[PBEsol] tetragonal MgVCo4Ga2 in P4/mmm: heat of formation = -0.28 eV per atom
[PET-OMat-S (machine-learned potential)] V9Mo4 in R-3m: heat of formation = 0.04 eV per atom
[MS2] KTi2NbO6 in C2/m (remark: doubtful: it includes the strain energy of another functional's geometry): heat of formation = -2.75 eV per atom
[GAM] monoclinic ordered Hf0.5Ti0.5Te2 in P2/m (remark: doubtful: it includes the strain energy of another functional's geometry): heat of formation = -0.28 eV per atom
[r2SCAN] Mg2C3 in C2/m: heat of formation = 0.05 eV per atom [measured: Mg2C3 (Pnnm): formation enthalpy 79.5 kJ/mol (298 K)]
[WC] InAl2GaAs2Bi2 in Cm (remark: doubtful: it includes the strain energy of another functional's geometry): heat of formation = -0.09 eV per atom
[HSE06] orthorhombic Pd4NiCoSn2 in Pmmm: heat of formation = -0.49 eV per atom
[r2SCAN] tetragonal Cs2SnCl4I2 in I4/mmm: heat of formation = -1.58 eV per atom
[RPA@r2SCAN] tetragonal TaCo in P4/nmm: heat of formation = -0.02 eV per atom
[PBEsol] CaHgSn in P63/mmc: heat of formation = -0.54 eV per atom
[TPSS] NiCuAl4 in P3m1 (remark: doubtful: it includes the strain energy of another functional's geometry): heat of formation = -0.17 eV per atom
[PET-OMat-S (machine-learned potential)] trigonal RuIr2Si2 in P-3m1: heat of formation = -0.53 eV per atom
[PBEsol] triclinic Pb2Sn2HgTe5 in P1: heat of formation = -0.26 eV per atom
[PBEsol] rhombohedral Au2CuSn4 in R-3m: heat of formation = -0.14 eV per atom
[rVV10] rhombohedral Sb2SSe2 in R3m: heat of formation = -0.28 eV per atom
[MS1] orthorhombic In2Al2NP3 in Pmm2: heat of formation = -0.44 eV per atom
[r2SCAN+rVV10] SrCaZr3O8 in Cm: heat of formation = -3.61 eV per atom
[SevenNet-0 (machine-learned potential)] orthorhombic Cr3SiP in Cmcm: heat of formation = -0.33 eV per atom
[PBEsol] PbMg4SSe4 in R3m: heat of formation = -1.13 eV per atom
[PBEsol] thiospinel CuRh2S4: heat of formation = -0.52 eV per atom
[PBEsol] tetragonal Pd2Al in I4/mcm: heat of formation = -0.66 eV per atom
[rev-vdW-DF2] rhombohedral InGaSe3 in R3m: heat of formation = -0.44 eV per atom
[SevenNet-l3i5 (machine-learned potential)] monoclinic TiSeTe in P21/m (remark: doubtful: it includes the strain energy of another functional's geometry): heat of formation = -0.93 eV per atom
[PET-OMat-S (machine-learned potential)] rhombohedral Al7P6Sb in R3m: heat of formation = -0.52 eV per atom